DFT results

Ti4Rh3 (I4/mmm) | r2SCAN, from the Fermi surface | mean plasma frequency 4.08 eV
BaMgScF7 (#14) | r2SCAN+U | shear modulus 28 GPa | Young's modulus 73 GPa
L10 MnGa | r2SCAN, from the optical spectrum | plasma energy of the free electrons 3.72 eV
SrMg2P2(10-11) surface (#164) | DFT (r2SCAN) | surface energy 0.62 J/m²
ordered BeGe0.5Si0.5P2 (#82) | r2SCAN+rVV10 | density 2.97 g/cm³ | energy above competing phases 0 meV/atom | cohesive energy 4.25 eV/atom
Ta2C(0001) surface (#162) | DFT (r2SCAN) | surface energy 3.69 J/m²
Rh7Pd6 (R-3m) | DFT (r2SCAN) | bulk modulus 198 GPa
Ag2CuTaTe4 (#111) | HSEsol | formation energy -0.32 eV per atom
ErCoC (P42/mmc), (101) surface | DFT (r2SCAN) | surface energy 1.92 J/m²
HfSe2 (#164) | phonons at Γ and the response to a field (r2SCAN+rVV10) | static permittivity, as AMSET was given it 31.3 | polar phonon's effective energy 26 meV
GaAl2N3 (Cm), temperature: 300, mass of: Ga, mass: 27.0 | Boltzmann equation in r2SCAN, with Ga's mass set to 27 | share of the lattice thermal conductivity that is tunnelling between modes at 300 K by the Boltzmann equation in r2SCAN, with one element's mass changed 0.00 % | share of the heat-carrying phonons' scattering that is by four-phonon collisions at 300 K by the Boltzmann equation in r2SCAN, with one element's mass changed 2.0 % | free path beyond which half of the heat is carried at 300 K by the Boltzmann equation in r2SCAN, with one element's mass changed 455.2 nm | lattice thermal conductivity along a at 300 K by the Boltzmann equation in r2SCAN, with one element's mass changed 233.32 W/(m K) | lattice thermal conductivity along b at 300 K by the Boltzmann equation in r2SCAN, with one element's mass changed 265.82 W/(m K) | lattice thermal conductivity along c at 300 K by the Boltzmann equation in r2SCAN, with one element's mass changed 239.47 W/(m K)
AgMgInSe3 (#20) | r2SCAN+rVV10 | calculated band gap 1.17 eV
Sc2TiN3 (#139) | r2SCAN with the coupling to phonons | Sommerfeld coefficient γ in r2SCAN, with any correction for spin-orbit coupling 4.55 mJ/(mol K²)
Sr4GeP4 (#218), temperature: 300, mass of: P, mass: 74.9 | Boltzmann equation in r2SCAN+rVV10, with P's mass set to 74.9 | share of the lattice thermal conductivity that is tunnelling between modes at 300 K by the Boltzmann equation in r2SCAN, with one element's mass changed 20.08 % | share of the heat-carrying phonons' scattering that is by four-phonon collisions at 300 K by the Boltzmann equation in r2SCAN, with one element's mass changed 2.6 % | free path beyond which half of the heat is carried at 300 K by the Boltzmann equation in r2SCAN, with one element's mass changed 66.5 nm | lattice thermal conductivity along a at 300 K by the Boltzmann equation in r2SCAN, with one element's mass changed 2.04 W/(m K) | lattice thermal conductivity along b at 300 K by the Boltzmann equation in r2SCAN, with one element's mass changed 2.04 W/(m K) | lattice thermal conductivity along c at 300 K by the Boltzmann equation in r2SCAN, with one element's mass changed 2.04 W/(m K)
Rb2Zn3S4 (Ibam) | hybrid DFT (HSE06) | calculated band gap 3.83 eV
inverse perovskite Ba3GeO(100) surface (#62) | DFT (r2SCAN) | surface energy 0.46 J/m²
Ca2Mg2CuAs3 (#194) | r2SCAN+rVV10 | shear modulus 45 GPa | Young's modulus 108 GPa
CuGa2AsSe2 (I-4m2), temperature: 300 | DFT (r2SCAN) | lattice thermal conductivity in its best direction at 300 K by the Boltzmann equation in r2SCAN 10.77 W/(m K) | mean lattice thermal conductivity with one isotope of each element at 300 K by the Boltzmann equation in r2SCAN 9.72 W/(m K) | share of the heat-carrying phonons' scattering that is by four-phonon collisions at 300 K by the Boltzmann equation in r2SCAN 13.0 % | free path beyond which half of the heat is carried at 300 K by the Boltzmann equation in r2SCAN 123.2 nm | lattice thermal conductivity along a at 300 K by the Boltzmann equation in r2SCAN 10.77 W/(m K) | lattice thermal conductivity along b at 300 K by the Boltzmann equation in r2SCAN 10.77 W/(m K)
Nb3TeI7 (#160) | r2SCAN+rVV10 | magnetic moment 0.00 μB per atom
Ba3CrSe5 (P63/mcm) | DFT (r2SCAN) | largest atomic moment 2.90 μB | magnetisation 0.00 T | size of the spin polarisation at Fermi level 0.00 % | lead of parallel spins over the best other order -12 meV per magnetic atom
Dy6TlSi2 (#71) | Meep, on r2SCAN | wire-grid extinction ratio at 193 nm 15.9 dB | wire-grid transmittance at 193 nm 28 %
SbO2F (#9) | DFT (r2SCAN) | lattice thermal conductivity in its best direction at 300 K by the Boltzmann equation in r2SCAN 18.31 W/(m K)
NaAlS2 (#122) | HSE06+D3 | calculated band gap 4.90 eV
orthorhombic PdGe | r2SCAN+rVV10 | magnetic moment 0.00 μB per atom
Pd2NbAl (#123) | DFT (r2SCAN) | density 9.15 g/cm³ | energy above competing phases 11 meV/atom | cohesive energy 5.17 eV/atom | states at Fermi level 0.58 per eV per atom
Sr2PdCd3 (#8), spin-orbit: if heavy | DFT (r2SCAN) | resistivity at 300 K of a square wire 8 nm wide in r2SCAN, with any correction for spin-orbit coupling 31.8 μΩ cm
SrMn(SeO3)2 (#14) | r2SCAN+U | density 4.14 g/cm³ | energy above competing phases -5 meV/atom
CaAg3Ga2 (#191) | Meep, on r2SCAN | wire-grid extinction ratio at 365 nm 13.4 dB | wire-grid transmittance at 365 nm 57 %
MgZn2BeO4 (I-42m) | DFT (r2SCAN) | calculated band gap 2.76 eV
ordered Mg0.4Hg0.2Zn0.4Se (#119) | r2SCANh | static dielectric constant 10.1
Ag2GaAlSe4 (I-4) | AMSET without the carriers' screening of phonons (r2SCAN's bands fitted to HSE06's, with spin-orbit coupling) | mobility of electrons at 600 K by AMSET 148 cm²/(V s) | peak power factor with electrons at 600 K by AMSET 4.8 μW/(cm K²) | Seebeck coefficient with 10¹⁹ electrons per cm³ at 600 K by AMSET -165 μV/K | peak figure of merit with electrons at 600 K for an assumed lattice 0.24 | mobility of electrons at 600 K by AMSET along the second-best axis 141 cm²/(V s) | rate at which polar phonons scatter electrons in the pure crystal at 600 K 66.9 per ps
Pb5Te6 (#12) | the Boltzmann equation for a metal (r2SCAN, scaled by Ziman's formula, with PBEsol's spin-orbit correction) | phonon-limited resistivity at 77 K by Ziman's formula in r2SCAN, with any correction for spin-orbit coupling 62.62 μΩ cm